Computed values

formula; symmetry; method; B_0 [GPa]
AuSn2Se4; R-3m; r2SCAN+rVV10; 45
SrCaEr6Ir14Si14; P4mm, No. 99; DFT-r2SCAN; 159
SmPt3Ge; P4/nmm, No. 129; DFT-r2SCAN; 165
Li3Ti3Ta5Ir8Si8; Pmm2, No. 25; DFT-r2SCAN; 209